Crystal, Symmetry, Functional, Conduction-band effective mass [m_e]
NaMo₂O₂(PO₄)(P₂O₇), "P1̄, no. 2", r²SCAN+U, 27.00